1. bare W(110), reaction Ru(EtCp)2 → C14H17Ru* + H* (by C-H scission; Ru(EtCp)2 = bis(ethylcyclopentadienyl)ruthenium) at a full inhibitor layer of ethanol (bound by EtOH → C2H5O* + ½ H2; 6.7 per nm²), less one molecule per cell,, 1.48 nm² cell, gas at 10 Pa: transition-state theory on rev-vdW-DF2//r2SCAN+rVV10 (remark: not checked against measurements; assumes that the H is carried off; the reference layer relaxed to a lower form; with estimated vibrations) log10 of net reaction events per site per second at 150 °C, disregarding competing reactions -11.7, log10 of net reaction events per site per second at 250 °C, disregarding competing reactions -9.8, log10 of net reaction events per site per second at 350 °C, disregarding competing reactions -8.5
2. β-Si₃N₄(0001) with surface group densities of 6.0 nm⁻² (OH) and 6.0 nm⁻² (NH), reaction Ru(PhEt)(Et-chd) → RuC8H12(H)* + C8H10* (addition of the surface's N-H to its Et-chd ligand and its Ru, with what it took from the surface in brackets, in which further bonds part too; Ru(PhEt)(Et-chd) = (1-ethyl-1,4-cyclohexadiene)(ethylbenzene)ruthenium), lateral cell area 1.50 nm², under 10 Pa of gas: transition-state theory on ωB97M-V//r2SCAN+rVV10 (remark: r2SCAN+rVV10 missed its lab check on sticking probabilities; a by-product's leaving isn't counted; a higher saddle may lie on the way; a lower path may exist; a spin crossing wasn't calculated; other bonds change too; the path runs on past a lower product; the product can fall back, so it assumes a further step that takes 1 s; the slab has a lower form; with estimated vibrations) log10 of net reaction events per site per second at 150 °C, disregarding competing reactions -26.7, log10 of net reaction events per site per second at 250 °C, disregarding competing reactions -24.6, log10 of net reaction events per site per second at 350 °C, disregarding competing reactions -23.2, log10 of net reaction events per site per second at 450 °C, disregarding competing reactions -22.1
3. amorphous HfO₂ film surface with an areal OH density of 6.7/nm², reaction OH* + HCOOH → O2CH* + H2O, lateral cell area 1.19 nm², under 10 Pa of gas: transition-state theory on r2SCAN+rVV10 (remark: this method missed its lab check on sticking probabilities; an upper limit; no saddle was found; one patch of a glass that a learned potential made) log10 of net reaction events per site per second at 150 °C, disregarding competing reactions 4.6, log10 of net reaction events per site per second at 250 °C, disregarding competing reactions 4.5, log10 of net reaction events per site per second at 350 °C, disregarding competing reactions 4.5, log10 of net reaction events per site per second at 450 °C, disregarding competing reactions 4.5
4. bare Cu(111), reaction Hf(OtBu)4 → Hf(OtBu)3* + OtBu* (Hf(OtBu)4 = tetrakis(tert-butoxo)hafnium) at a full inhibitor layer of butanethiol (bound by BuSH → C4H9S* + ½ H2; 6.1 per nm²), 1.48 nm² cell, gas at 10 Pa: transition-state theory on r2SCAN+rVV10 (remark: not checked against measurements; a higher saddle may lie on the way; a product has no bond to the surface, and might desorb; a surface atom is drawn up, over an unknown barrier; an inhibitor lifts off the surface, over an unknown barrier; an unconfirmed saddle; includes a rearrangement of the surface; the inhibitors move aside, over an unknown barrier; the product can fall back, so it assumes a further step that takes 1 s; with estimated vibrations) log10 of net reaction events per site per second at 150 °C, disregarding competing reactions -44.5, log10 of net reaction events per site per second at 250 °C, disregarding competing reactions -39.1, log10 of net reaction events per site per second at 350 °C, disregarding competing reactions -35.3
5. amorphous Al2O3 with 7.2 OH per nm², reaction O-H* + Mo(NtBu)2(NMe2)2 → O-Mo(NtBu)2(NMe2)* + HNMe2 (Mo(NtBu)2(NMe2)2 = bis(tert-butylimido)bis(dimethylamido)molybdenum) at a full inhibitor layer of (dimethylamino)trimethylsilane (bound by SiMe3(NMe2) + H* → SiC3H9* + C2H7N; 2.7 per nm²), 1.11 nm² cell, gas at 10 Pa: transition-state theory on ωB97M-V//r2SCAN+rVV10 (remark: not checked against measurements; crowded by its periodic images; one patch of a glass that a learned potential made; the slab has a lower form; with estimated vibrations) log10 of net reaction events per site per second at 150 °C, disregarding competing reactions -28.1, log10 of net reaction events per site per second at 250 °C, disregarding competing reactions -23.8, log10 of net reaction events per site per second at 350 °C, disregarding competing reactions -20.9
6. bare TiN(100) slab, reaction SiH3(NSi2H6) → SiH3* + NSi2H6*, lateral cell area 1.16 nm², under 10 Pa of gas: transition-state theory on r2SCAN+rVV10 (remark: this method missed its lab check on sticking probabilities; from a constrained structure, not a true saddle; the product can fall back, so it assumes a further step that takes 1 s; the product isn't quite the equation's; with estimated vibrations) log10 of net reaction events per site per second at 150 °C, disregarding competing reactions -0.1, log10 of net reaction events per site per second at 250 °C, disregarding competing reactions 0.0, log10 of net reaction events per site per second at 350 °C, disregarding competing reactions -1.4, log10 of net reaction events per site per second at 450 °C, disregarding competing reactions -3.3
7. amorphous SiO₂ film surface with an areal OH density of 4.1/nm², reaction O-[C4H12NSi]* + Ru(EtCp)(dmpd) → O-Ru(EtCp)* + [C4H12NSi]dmpd (Ru(EtCp)(dmpd) = (2,4-dimethylpentadienyl)(ethylcyclopentadienyl)ruthenium) at a full inhibitor layer of bis(dimethylamino)dimethylsilane (bound by SiMe2(NMe2)2 + H* → SiC4H12N* + C2H7N; 2.1 per nm²), less one molecule per cell,, lateral cell area 1.45 nm², under 10 Pa of gas: transition-state theory on optB88-vdW//r2SCAN+rVV10 (remark: not checked against measurements; from a constrained structure, not a true saddle; one patch of a glass that a learned potential made; the final products' energy is unknown; the reference layer relaxed to a lower form; the slab has a lower form; with estimated vibrations) log10 of net reaction events per site per second at 150 °C, disregarding competing reactions -31.7, log10 of net reaction events per site per second at 250 °C, disregarding competing reactions -26.0, log10 of net reaction events per site per second at 350 °C, disregarding competing reactions -22.1
8. bare Mo(110) surface, reaction Mo(PhEt)2 → C16H19Mo* + H* (by C-H scission; Mo(PhEt)2 = bis(ethylbenzene)molybdenum) at a full inhibitor layer of trimethoxy(propyl)silane (bound by Si(nPr)(OMe)3 → SiC5H13O2* + CH2O* + ½ H2; 2.0 per nm²), lateral cell area 1.54 nm², under 10 Pa of gas: transition-state theory on rev-vdW-DF2//r2SCAN+rVV10 (remark: not checked against measurements; an unconfirmed saddle; assumes that the H is carried off; with estimated vibrations) log10 of net reaction events per site per second at 150 °C, disregarding competing reactions -7.2, log10 of net reaction events per site per second at 250 °C, disregarding competing reactions -6.3, log10 of net reaction events per site per second at 350 °C, disregarding competing reactions -5.6